First-principles data

rock-salt SrTe in Fm-3m, +0.8% biaxial strain in the (001) plane; GLLB-SC; directional harmonic mean hole mass ⟨1/mh*⟩⁻¹ 0.419 m0